Task: estimate the HSE06 on r²SCAN+rVV10 geometries result for AlN (wurtzite), Sr content 12.5% and Si content 12.5% of cation sites (zero stress, one Al36Sr6Si6N48 SQS supercell, best unconstrained minimum-energy path found for switching 48 f.u.) (remark: not checked against measurements).
Answer: ΔE_sw (switching barrier) 56.0 meV per formula unit

Q: What does r²SCAN+rVV10 give for polar orthorhombic (Pca2_1) HfO2, Y on 6.25% of cation sites, Gd on 6.25% of cation sites, compensating O vacancies on 3.12% of O sites (at zero stress, one Hf28Y2Gd2O62 SQS realization, spatially uniform switching, roles of polar and spacer layers exchanged) (remark: not checked against measurements)?
A: The ΔE_sw (switching barrier) is 47.7 meV per formula unit, the total energy change on polarization reversal with the dopant configuration frozen is 39.8 meV per formula unit and the half of the polarisation reversal 2P_s along the c-axis is 43.1 μC cm⁻².